crystal  space group  system  theory  surface energy per unit area [J m-2]
PbS2  I4/mcm  (213) surface  r2SCAN meta-GGA  0.34
Ag4Cd2Al3  R-3m  (0001) surface  DFT (PBEsol)  0.58
KBa6SrBi3Te3  R3  (02-21) surface  r2SCAN+rVV10  0.56
ThCr2Si2-type BaPd2As2  -  (105) surface  r2SCAN meta-GGA  0.62
KMo4O6  P4/mbm  (210) surface  DFT (PBEsol)  1.08
Sr5NiPd2Zn2  Cmc21  (010) surface, without spin polarization  r2SCAN meta-GGA  0.36
PbSm2ZrO7  Ama2  (110) surface  r2SCAN meta-GGA  0.81
Fe3Co  P4/mmm  (101) surface  r2SCAN meta-GGA  2.82